Calculated properties

Formula  Symmetry  System  Theory  Remark  Result
AuScSe2  P3m1, #156  (11-20) biaxial strain, ε = +1.2%  PET-OMAD-S (machine-learned potential)  -  strain energy Es 0.706 meV/atom; direction-averaged in-plane stress σip (positive for tension) 0.375 GPa
wurtzite aluminum antimonide  -  [11-20], [0001] shear strain component = +3%  GGA-PBE  -  strain energy Es 1.943 meV/atom; shearing stress 0.685 GPa
SnGe6Pb  P3m1  +0.75% biaxial strain in the (0001) plane  DFT-LDA  doubtful  strain energy Es 1.080 meV/atom
sodium ferrate (Na2FeO4)  Cmcm, #63  (001) biaxial strain, ε = -2.4%  PET-OMat-S (machine-learned potential)  -  strain energy Es 3.668 meV/atom; direction-averaged in-plane stress σip (positive for tension) -1.846 GPa
Ru2TaTi  P4/mmm, #123  [001] axis strained uniaxially by +2%  PET-OMat-S (machine-learned potential)  -  strain energy Es 2.727 meV/atom; uniaxial stress σ (positive in tension) 3.036 GPa
WMoSe4  P21/m  -1.2% uniaxial strain along [100]  PBE+D3(BJ)  -  strain energy Es 1.792 meV/atom; uniaxial stress σ (positive in tension) -2.298 GPa
O7ScSi2Y  C2, #5  (001) biaxial strain, ε = -1%  CHGNet 0.3.0 (machine-learned potential)  -  strain energy Es 1.421 meV/atom; direction-averaged in-plane stress σip (positive for tension) -1.792 GPa
InN6Sc5  P2/m, #10  [010] axis strained uniaxially by -1%  GGA-PBE  -  strain energy Es 1.400 meV/atom; uniaxial stress σ (positive in tension) -3.651 GPa
ordered RuGe0.25Si0.75  R3, #146  (11-20) biaxial strain, ε = +1.2%  PET-MAD-S 1.6+D3(BJ) (machine-learned potential)  -  strain energy Es 3.562 meV/atom; direction-averaged in-plane stress σip (positive for tension) 3.530 GPa
ordered Hf0.4Ti0.6N  Immm, #71  (001) biaxial strain, ε = +0.8%  CHGNet 0.3.0 (machine-learned potential)  -  strain energy Es 1.077 meV/atom; direction-averaged in-plane stress σip (positive for tension) 1.997 GPa
2H-aluminum nitride  -  [1-100] axis strained uniaxially by -0.5%  PET-OMAD-S (machine-learned potential)  -  strain energy Es 0.262 meV/atom; uniaxial stress σ (positive in tension) -1.588 GPa
Tc2Al  I4/mmm  -2.25% uniaxial strain along [001], other dimensions held  PET-OMAD-S (machine-learned potential)  -  strain energy Es 5.901 meV/atom; uniaxial stress σ (positive in tension) -6.336 GPa
NbMo5  Cmmm  +1% biaxial strain in the (001) plane  PET-MAD-S 1.6 (machine-learned potential)  -  strain energy Es 3.106 meV/atom; direction-averaged in-plane stress σip (positive for tension) 3.058 GPa
BaMo6S8  R-3  +1.6% biaxial strain in the (0001) plane  GGA-PBEsol  -  strain energy Es 3.653 meV/atom; direction-averaged in-plane stress σip (positive for tension) 1.854 GPa
CHfNTi  R3m, #160  [1-100], [0001] shear strain component = +0.75%  PET-OMAD-S (machine-learned potential)  -  strain energy Es 0.380 meV/atom; shearing stress 1.478 GPa
θ-CuGa2  P4/mmm, #123  (001) biaxial strain, ε = +1.5%  DFT-LDA  doubtful  strain energy Es 2.248 meV/atom
pyrite-type PtP2  Pa-3  +3% biaxial strain in the (001) plane, other dimensions held  GGA-PBEsol  -  strain energy Es 40.08 meV/atom; direction-averaged in-plane stress σip (positive for tension) 12.94 GPa
chalcopyrite copper indium sulfide  -  [110] axis strained uniaxially by -0.75%  GGA-PBEsol  -  strain energy Es 0.301 meV/atom; uniaxial stress σ (positive in tension) -0.538 GPa
FeMnNiPt  Pmmm, #47  (010) biaxial strain, ε = +0.8%  SevenNet-l3i5 (machine-learned potential)  -  strain energy Es 1.023 meV/atom; direction-averaged in-plane stress σip (positive for tension) 1.593 GPa
arsenic selenide (As2Se3)  -  2D sheet, uniaxial strain of -2.4% parallel to the shortest primitive vector  GGA-PBEsol  -  strain energy Es 4.348 meV/atom; 2D uniaxial stress σ (positive in tension) -1.633 N/m
perovskite yttrium chromite  -  (001) biaxial strain, ε = -1%  MACE-MPA-0 (machine-learned potential)  not the ground state  strain energy Es 2.310 meV/atom; direction-averaged in-plane stress σip (positive for tension) -3.259 GPa
NbMoO5  Amm2  +1.2% biaxial strain in the (001) plane  PET-OMat-S (machine-learned potential)  -  strain energy Es 4.748 meV/atom; direction-averaged in-plane stress σip (positive for tension) 4.486 GPa
alpha-GaPO4  P3121  +1.5% shear strain between [1-100] and [0001]  r²SCANh  doubtful: it includes the strain energy of another functional's geometry  strain energy Es 0.405 meV/atom
lithium hexafluoroarsenate (LiAsF6)  R-3, #148  [11-20] axis strained by -3%, remaining dimensions unchanged  DFT-LDA  -  strain energy Es 2.291 meV/atom; uniaxial stress σ (positive in tension) -2.470 GPa